Simulation summary

When an O atom (bonded to 2 In and 1 Zn; 3.05 Å from the defect) at an O vacancy holding two H (charge +2; as one H on metal and a hydroxyl; the missing O was bonded to 3 Zn; nearest metals Zn at 1.8 Å, Zn at 2.2 Å, Zn at 2.5 Å, Zn at 3.2 Å and In at 3.7 Å) in non-crystalline InGaZnO4 formed by cooling at 270 kelvin per picosecond is calculated with HSE06 on r2SCAN geometries (remark: such values missed their lab check; a learned potential made the glass), the NQCC C_Q for ¹⁷O is 4.12 MHz.